Computed values

Crystal; Symmetry; System; Theory; E_form [eV]
In2Ti2Mo2N3; R-3m; neutral In-site vacancy, indium-rich environment; r²SCAN; 0.65
NaB3N; P-3m1; neutral N-site vacancy, nitrogen-rich environment; r²SCAN; 5.43
Sr12Fe7WO28; P4mm; neutral O vacancy, O-rich; r2SCAN+U; 0.57
Ni3CuAl4; Im-3m; neutral Cu vacancy, Cu-rich; r²SCAN; 0.34
Sr16Ge3As2Te7; P1; neutral Te-site vacancy, tellurium-rich environment; r2SCAN+rVV10; 4.44
RbGaH3; P2_1/c; neutral Ga-site vacancy, gallium-rich environment; r2SCANh; 1.84
Sr5Si2N6; C2/c; neutral N-site vacancy, nitrogen-rich environment; r²SCAN; 3.59
Ag2MgSn3Se4S4; C2/m; neutral Ag-site vacancy, silver-rich environment; r²SCAN; 1.21
Cs20Li2Cu8GeNb8MoTe40; C2; neutral Cu vacancy, Cu-rich; r²SCAN; 1.26
Na2HgCd2Te4; C2/c; neutral Cd-site vacancy, cadmium-rich environment; r²SCAN; 1.81
Sc6TeO12; R-3; neutral O vacancy, O-rich; r²SCAN; 3.38
AgHg2InS4; I-42m; neutral Ag vacancy, Ag-rich; r²SCAN; 1.07
Ba2ZrNbO6; R-3m; neutral Zr-site vacancy, zirconium-rich environment; r²SCAN; 1.15
Ti2W3N5; Cm; neutral N-site vacancy, nitrogen-rich environment; r²SCAN; -0.21
Li2BiSbSe4; R-3m; neutral Sb-site vacancy, antimony-rich environment; r2SCAN+rVV10; 1.67
PtZnAl4As4; I-4; neutral Zn vacancy, Zn-rich; r²SCAN; 3.25
Mg2RuZn3; R-3m; neutral Zn vacancy, Zn-rich; r²SCAN; 1.63
ScTi3N2; P6_3/mmc; neutral N-site vacancy, nitrogen-rich environment; r²SCAN; 4.19
CsIn2Al2Sb3Te2; P-4m2; neutral Te-site vacancy, tellurium-rich environment; r2SCAN+rVV10; 3.25
Zr15WO9N16; P1; neutral N-site vacancy, nitrogen-rich environment; r²SCAN; 2.04
NaCaLa4Pt6As6; R-3; neutral La vacancy, La-rich; GGA-PBEsol; 5.36
KLaTeSe; R3m; neutral Se vacancy, Se-rich; r2SCAN+rVV10; 5.15
Sr3MgCdAs2Se2; P6_3mc; neutral Se-site vacancy, selenium-rich environment; r2SCAN+rVV10; 5.21
PbAl12O19; P6_3/mmc; neutral O-site vacancy, oxygen-rich environment; r²SCAN; 6.39